{"formula": "*CHCCHCO → *CCCHCO + *H over Ru(101̄1)", "xc": "rev-vdW-DF2", "remark": "not checked against measurements", "reaction energy with each species adsorbed separately [eV]": 0.17}
{"formula": "bare Mo(110) slab", "case": "reaction Ru(tmm)(CO)3 → Ru(tmm)(CO)2* + CO* (Ru(tmm)(CO)3 = tricarbonyl(trimethylenemethane)ruthenium) at a full inhibitor layer of bis(dimethylamino)dimethylsilane (bound by SiMe2(NMe2)2 → SiC6H17N2* + ½ H2; 2.0 per nm²), 1.54 nm² cell", "xc": "optB88-vdW//r²SCAN+rVV10", "remark": "not checked against measurements; the inhibitors move aside, over an unknown barrier", "reaction energy before product desorption, relative to the separated reactants [eV]": -2.27}
{"formula": "amorphous SiO₂ with 4.1 OH/nm²", "case": "reaction O-[C5H15N2Si]* + MoO2Cl2 → O-MoOCl2(O[C5H15N2Si])* at a full inhibitor layer of tris(dimethylamino)(methyl)silane (bound by SiMe(NMe2)3 + H* → SiC5H15N2* + C2H7N; 1.4 per nm²), 1.45 nm² cell", "xc": "r²SCAN+rVV10", "remark": "not checked against measurements; one patch of a glass that a learned potential made; other bonds change too; the slab has a lower form", "reaction energy before product desorption, relative to the separated reactants [eV]": -0.97}